Calculated properties

| Formula | Symmetry | Case | Functional | Result |
|---|---|---|---|---|
| wurtzite AlN | P63mc | Hf on Al's site next to Mg on Al's site, charge +1, spin 1/2, about Cs symmetry, nucleus: Al with 4 N at 1.89 to 1.90 Å, 2.85 Å from the atom with the most spin | DD-PBE0 on HSE06 geometries | ²⁷Al CQ 1.28 MHz; Voronoi atomic spin population ρ -0.005 electrons |
| theta-aluminium oxide | - | hafnium–silicon defect pair (Hf_{Al}–Si_{Al}), charge -1, spin 1/2, on the Al site with 4 O at a mean 1.77 Å and the Al site with 6 O at a mean 1.93 Å, about Cs symmetry, nucleus: Al with 4 O at 1.76 to 1.81 Å, 2.98 Å from the atom with the most spin, mean of 2 alike | HSE06 | ²⁷Al CQ -5.55 MHz; asymmetry parameter η 0.71; Voronoi atomic spin population ρ 0.162 electrons; s-projected spin magnetization within the atom's PAW sphere 0.007 electrons; PAW-sphere p spin population of the atom 0.021 electrons; d-orbital spin population in the atom's PAW sphere 0.016 electrons |